{"formula": "B1 ZrC", "experiment": "shear modulus 165 GPa (NaCl type), Young's modulus 400 GPa (ceramic, typical value), C11 472 GPa (rock salt, single crystal), C12 98.7 GPa (single crystal, 298 K, carbon-deficient, ZrC0.89 to ZrC0.94), C44 159.3 GPa (rock salt, single crystal)", "xc": "DFT-r2SCAN", "average DOS within approximately ±0.4 eV of the Fermi level [states/eV per atom]": 0.136, "shear modulus (VRH average) [GPa]": 172.4, "Young's modulus E in the Hill approximation [GPa]": 414.2, "stiffness matrix element C11 [GPa]": 473.6, "stiffness matrix element C12 [GPa]": 109.4, "stiffness matrix element C44 [GPa]": 166.3}
{"formula": "orthorhombic Ga2Co3V", "sg": "Cmmm", "xc": "DFT-PBEsol", "average DOS within approximately ±0.4 eV of the Fermi level [states/eV per atom]": 0.908, "DOS spin polarization near EF [%]": 25.53, "ω_max(Γ) of the simulation cell [cm⁻¹]": 300.6, "largest local magnetic moment (spin contribution) [Bohr magnetons]": 0.603}
{"formula": "orthorhombic ZnV2Nb3", "sg": "Cmmm", "xc": "LDA+SOC", "average DOS within approximately ±0.4 eV of the Fermi level [states/eV per atom]": 1.213}
{"formula": "tetragonal Y3MgSi2", "sg": "P4/mmm", "xc": "DFT-PBEsol", "average DOS within approximately ±0.4 eV of the Fermi level [states/eV per atom]": 0.860, "ω_max(Γ) of the simulation cell [cm⁻¹]": 244.2}
{"formula": "tetragonal NiNb", "sg": "P4/nmm", "xc": "DFT-HSE06", "average DOS within approximately ±0.4 eV of the Fermi level [states/eV per atom]": 0.511}
{"formula": "Pd9CdIn2", "sg": "P-3m1", "xc": "MS-B86bl", "average DOS within approximately ±0.4 eV of the Fermi level [states/eV per atom]": 0.831}
{"formula": "tetragonal V3Hf3C5N", "sg": "P4/mmm", "xc": "mTASK", "average DOS within approximately ±0.4 eV of the Fermi level [states/eV per atom]": 0.378, "largest local magnetic moment (spin contribution) [Bohr magnetons]": 1.789}
{"formula": "Zr8AlIn", "sg": "P4/m", "xc": "DFT-PBEsol", "average DOS within approximately ±0.4 eV of the Fermi level [states/eV per atom]": 1.080, "shear modulus (VRH average) [GPa]": 39.49, "Young's modulus E in the Hill approximation [GPa]": 104.7, "ω_max(Γ) of the simulation cell [cm⁻¹]": 275.7, "E_mix (ref. Zr4Al and Zr4In, both I4/m) [meV per atom]": -6.500, "polycrystalline Poisson's ratio ν (Hill average)": 0.326}
{"formula": "CrP4", "sg": "Immm", "xc": "DFT-PBEsol", "average DOS within approximately ±0.4 eV of the Fermi level [states/eV per atom]": 0.510, "DOS spin polarization near EF [%]": 3.14, "ω_max(Γ) of the simulation cell [cm⁻¹]": 397.9, "largest local magnetic moment (spin contribution) [Bohr magnetons]": 1.586}
{"formula": "ZrNi3", "sg": "Fmmm", "xc": "DFT-r2SCAN", "average DOS within approximately ±0.4 eV of the Fermi level [states/eV per atom]": 0.828, "ω_max(Γ) of the simulation cell [cm⁻¹]": 249.3}
{"formula": "trigonal Mo3Ge2Sn", "sg": "P3m1", "xc": "mBEEF", "average DOS within approximately ±0.4 eV of the Fermi level [states/eV per atom]": 0.574, "DOS spin polarization near EF [%]": -2.47, "largest local magnetic moment (spin contribution) [Bohr magnetons]": 2.721}
{"formula": "Mn2N", "sg": "Pnnm", "experiment": "Mn2N (orthorhombic, Pbcn): ordered moment 1.6 μB (for Mn, 120 K)", "xc": "DFT-PBEsol", "average DOS within approximately ±0.4 eV of the Fermi level [states/eV per atom]": 0.898, "DOS spin polarization near EF [%]": 10.21, "largest local magnetic moment (spin contribution) [Bohr magnetons]": 1.674}